Computed values

crystal & space group & case & functional & result & experiment \\
\hline
orthorhombic MnAs$_{2}$ & Pnnm & transition: Curie & PBE linear response & paramagnetic Curie temperature θ$_{p}$ from linear-response theory 109 K; energy width of the spin-wave dispersion from a linear-response (LR) calculation 124 meV & - \\
cubic AlFeRh$_{2}$ & Fm-3m & transition: Curie & PBE linear response & paramagnetic Curie temperature θ$_{p}$ from linear-response theory 685 K; energy width of the spin-wave dispersion from a linear-response (LR) calculation 103 meV & - \\
rhombohedral Cr2S3 & R-3 & transition: Curie & r²SCAN linear response & paramagnetic Curie temperature θ$_{p}$ from linear-response theory -27 K & Curie-Weiss temperature = -636 K (β) \\